Simulation summary

[HSE06 on r2SCAN geometries] InGaZnO4 in a low-density amorphous state at 5.24 g/cm³, Ga atom (bonded to 4 O at 1.79 to 1.86 Å), defect-free, quenched sample 6 (remark: such values missed their lab check; a learned potential made the glass): ⁷¹Ga quadrupole coupling constant (C_Q) = 14.0 MHz